Simulation summary

crystal  system  theory  remark  result
reaction Rh(acac)(CO)2* + O* → Rh(CH3C(O)CHC(CH2)O)(CO)2* + OH* on Rh(111)  acac: acetylacetonate  r2SCAN+rVV10//rev-vdW-DF2  this method puts whole depositions too far uphill; the slab's lower magnetic state isn't used  reaction energy with each species adsorbed separately -0.26 eV
organosilicate glass (SiCOH) with two methyl groups to three Si (modelled as Si27C18O45H54)  reaction Si-CH3 + HCl → Si-Cl + CH4 of one molecule with one Si-CH3 bond, at one 1.85 Å bond picked as typical, with the attacked Si bonded to 3 O and 1 C, and the leaving C to 3 H and 1 Si at angles of 108°, 112° and 113° to the bond  r2SCAN+rVV10  this method missed its lab check on reaction energies; the glass is a bond-switching model  reaction energy (relative to the gas-phase molecule and pristine glass, by-product in the gas phase, negative if exothermic) -1.08 eV
reaction Rh(acac)* → Rh(CH3C(O)CHC(CH2)O)* + H* on Si-terminated MnP-type RhSi(011) (axes b < a < c)  acac: acetylacetonate  rev-vdW-DF2  this method puts whole depositions too far uphill  reaction energy with each species adsorbed separately 0.59 eV
the reaction CH3O* → CH3* + O* on Si-terminated C49-TiSi2(021) (axes a < c < b)  -  r2SCAN+rVV10//rev-vdW-DF2  not checked against measurements  reaction energy with each species adsorbed separately -1.23 eV
the reaction Ru(MeCp)* + O* → Ru* + cyclo[C(CH3)(O)CHCHCHCH]* on Ru(0001)  -  r2SCAN+rVV10//rev-vdW-DF2  this method puts whole depositions too far uphill  reaction energy with each species adsorbed separately 1.56 eV
reaction cyclo[CH2CHCHCHCHCH]* → C6H6* + H* on Al-terminated γ-TiAl(110)  -  optB88-vdW//rev-vdW-DF2  not checked against measurements  reaction energy with each species adsorbed separately -0.89 eV
the reaction acac* + O* → CH3C(O)CHC(CH2)O* + OH* on Mo(111)  acac: acetylacetonate  r2SCAN+rVV10//rev-vdW-DF2  not checked against measurements  reaction energy with each species adsorbed separately 0.14 eV
F-terminated β-Ga<sub>2</sub>O<sub>3</sub>(010) (11.6 F/nm²)  ligand transfer F* + Ga(CH3)3 → CH3* + GaF(CH3)2, which hands CH3 to a top Ga atom (originally bonded to 3 F and 2 O), lateral cell area of 1.37 nm²  ωB97M-V//r2SCAN+rVV10  not checked against measurements; the product has a lower form; the surface is metastable, as it has a lower form  reaction energy from the separated reactants to the separated products 0.36 eV; E<sub>des</sub> of the gaseous product 2.90 eV
dissociation of adsorbed MoNCl<sub>2</sub> into adsorbed MoNCl and Cl on Mo/N-terminated β-Mo<sub>2</sub>N(001)  -  rev-vdW-DF2  this method puts whole depositions too far uphill  reaction energy with each species adsorbed separately -0.22 eV
the reaction Si3H8* → SiH3SiH2SiH2* + H* on Si-terminated NiSi2(111)  -  r2SCAN+rVV10//rev-vdW-DF2  not checked against measurements  reaction energy with each species adsorbed separately -0.94 eV
CCH<sub>2</sub>CH<sub>2</sub>CH(O)CHC(a) → CCHCH<sub>2</sub>CH(O)CHC(a) + H(a) on the W(110) facet  -  optB88-vdW//rev-vdW-DF2  not checked against measurements  reaction energy with each species adsorbed separately -0.22 eV
CH<sub>3</sub>C(CH)CH<sub>3</sub>(a) → CH<sub>3</sub>C(C)CH<sub>3</sub>(a) + H(a) on the Ir(111) facet  -  rev-vdW-DF2  not checked against measurements  reaction energy with each species adsorbed separately -0.61 eV
clean copper (111) surface  reaction HfCl4 → HfCl3* + Cl* at a full inhibitor layer of acetic acid (bound by AcOH → C2H3O2* + ½ H2; 6.7 per nm²), lateral cell area: 1.48 nm²  r2SCAN+rVV10  not checked against measurements; the inhibitors move aside, over an unknown barrier  E(adsorbed products) − E(separated reactants) -2.19 eV
dissociation of adsorbed CH<sub>3</sub>N into CH<sub>3</sub>* and N* on Si-terminated CoSi<sub>2</sub>(111)  -  rev-vdW-DF2  not checked against measurements; the surface itself rearranges  reaction energy with each species adsorbed separately 0.26 eV
dehydrated surface of amorphous SiO<sub>2</sub> bearing strained, exposed Si centers and 1.4 free OH groups per square nanometer  reaction O-H* + GeH4 → O-GeH3* + H2, lateral cell area: 1.45 nm²  ωB97M-V//r2SCAN+rVV10  not checked against measurements; one patch of a glass that a learned potential made; the slab has a lower form  E(adsorbed products) − E(separated reactants) -0.41 eV; reaction energy from the separated reactants to the separated products -0.36 eV; by-product desorption energy 0.05 eV
reaction AlCpCl2* → AlCl2* + (Cp)* on Al/Ir-terminated IrAl(110)  -  optB88-vdW//rev-vdW-DF2  this method puts whole depositions too far uphill  reaction energy with each species adsorbed separately 0.02 eV